Calculations on Mg_Ga–H_i in GaAs (charge 0, atom: Mg with 1 H at 1.93 Å and 3 As at 2.48 to 2.51 Å, part of the defect) with PBEsol ΔSCF on r2SCAN geometries (remark: such values missed their lab check, which had only other elements; one k-point can split like atoms by about 0.3 eV; the frozen core may make Mg's shifts 10 to 20% too large) yield a Mg 2p core-level binding energy shift relative to substitutional Mg on the Ga site in charge state -1 of 0.73 eV.
Calculations on La_Hf–V_O in HfZrO4 (Pc, monoclinic) (polar orthorhombic phase, Hf and Zr in alternate (001) planes, charge -2, spin 1/2, on the O site with 2 Hf and 1 Zr at a mean 2.11 Å, about C1 symmetry, nucleus: O with 2 Hf at 2.06 to 2.16 Å and 1 Zr at 2.12 Å, 4.78 Å from the atom with the most spin) with PBEsol on HSE06 geometries yield a ¹⁷O Fermi contact term of -8.20 MHz, an electron–nuclear dipolar coupling constant T for ¹⁷O (A∥ = A_iso + 2T) of -2.13 MHz, a ¹⁷O quadrupolar coupling constant C_Q of 1.00 MHz and a net spin within the atom's Voronoi cell of 0.026 electrons.